HSE06 predicts that PdPt2Bi2 [R-3m] (-1% biaxial strain in the (0001) plane) has a mean atomic volume of 21.0 Å^3/atom.
r2SCAN predicts that Na2ScGaS4 [I-4] has a m_e* of 0.87 mₑ.
PET-OMat-S+D3(BJ) (machine-learned potential) predicts that monoclinic In2Al2SbAs3 [Cm, No. 8] has a Debye temperature derived from elastic moduli of 271.0 K.
HSE06 predicts that orthorhombic Pd5Al3 [Cmmm, No. 65] (using the Ni5Al3 cell parameters) has a density of states within about 0.2 eV of the Fermi energy of 0.202 states/eV per atom.
M06-SX gives PdO2 [P63mc] (+0.5% biaxial strain in the (0001) plane) a calculated E_g of 3.04 eV.
DD-RSH-CAM gives monoclinic CdZn2Te3 [Cc, No. 9] a calculated E_g of 2.27 eV.
HSE06 predicts that rhombohedral CdZn4Se4Te [R3m, No. 160] (external pressure of 0.5 GPa) has a calculated lowest direct bandgap of 0.681 eV.
r2SCAN gives orthorhombic MoCo2 [Immm, No. 71] (+2% biaxial strain parallel to (001)) a maximum first-shell bond length around cobalt of 2.648 angstrom and a strain perpendicular to the (001) plane of -1.233 %.
r²SCAN+SOC gives tetragonal In2Ga2AlAs5 [I-4m2, No. 119] a mean atomic volume of 24.9 Å^3/atom.
r2SCAN gives rhombohedral Pt3Se8 [R-3, No. 148] a mean atomic volume of 21.0 Å^3/atom.
PBEsol predicts that rhombohedral Sc4In3N7 [R3m, No. 160] has a m_e* of 0.50 mₑ.
HSE06+D3 gives trigonal AsSeCl [P3m1, No. 156] a calculated lowest direct bandgap of 1.880 eV.
LDA gives orthorhombic HfSiGe2O8 [Cmm2, No. 35] a calculated E_g of 2.36 eV.
SCAN gives tetragonal Sc2RuMg [P4/mmm, No. 123] (external pressure of 1.5 GPa) a calculated E_g of 0.00 eV.
LAK gives tetragonal SrAlLaIn [P4mm, No. 99] a formation energy per atom of -0.41 eV per atom.
PBEsol predicts that tetragonal SrNa2SiTe4 [I-42m, No. 121] has a harmonic average of the effective mass of holes over crystal directions of 0.682 mₑ.